Simulation summary

Q: What does r2SCAN+rVV10 give for half-Heusler LaPtBi in F-43m?
A: The L* is 79, the CIE a* is -6, the b* coordinate in CIELAB colour space is 26 and the CIE 1976 a,b chroma is 27.

Q: What does r²SCAN give for Ti$_{2}$Pt$_{2}$Ag in P4/mbm, #127?
A: The unscreened intraband plasma energy is 3.62 eV, the minimum Drude plasma frequency over polarization directions is 3.41 eV, the lowest plasmon energy is 11.65 eV, the solar absorptance at zero transmittance is 45 %, the T$_{lum}$ (film thickness 10 nm) is 24 % and the hyperbolic spectral bandwidth Δ(ħω) is 0.00 eV.

Q: What does r²SCAN give for CaMg$_{6}$Ni$_{6}$ in Immm, #71?
A: The maximum ρλ over the transport axes is 16.8 ×10⁻¹⁶ Ω m².

Q: What does r²SCAN give for La2Mo2C3 in C2/m?
A: The mean Bader effective charge Q$_{B}$ of La is 1.44 e, the mean Bader effective charge Q$_{B}$ of Mo is 0.97 e and the mean Bader effective charge Q$_{B}$ of C is -1.60 e.